Simulation summary

| compound | space group | theory | result |
|---|---|---|---|
| rhombohedral Ba3NiO4 | R-3c | SCAN+rVV10 | largest single-site spin moment (m_max) 1.361 μ_B |
| tetragonal BaCaMg4Au6 | I4/mmm | TPSS | D(E) averaged from about 0.4 eV below to about 0.4 eV above EF 0.406 states/eV per atom |